First-principles data

## monoclinic V₃Se₄ (C2/m, no. 12)
r²SCAN results
interband ε2 at 3 eV: 9.8
interband ε2 at 5 eV: 8.9

## 1T-TiSe2 (P-3m1)
r2SCAN+rVV10 results
interband ε2 at 0.5 eV: 3.1
interband ε2 at 0.75 eV: 13
interband ε2 at 1 eV: 14
interband ε2 at 1.25 eV: 17
interband ε2 at 1.5 eV: 23
interband ε2 at 2 eV: 9.3

## tetragonal BaAl₂Ge₂ (I4/mmm, no. 139)
r²SCAN results
interband ε2 at 0.5 eV: 12
interband ε2 at 0.75 eV: 5.9
interband ε2 at 1 eV: 5.2
interband ε2 at 1.25 eV: 5.6
interband ε2 at 1.5 eV: 5.3
interband ε2 at 2 eV: 7.5

## HfZrMoNi (F-43m)
r²SCAN results
interband ε2 at 0.5 eV: 87
interband ε2 at 0.75 eV: 74
interband ε2 at 1 eV: 72
interband ε2 at 1.25 eV: 59
interband ε2 at 1.5 eV: 34
interband ε2 at 2 eV: 19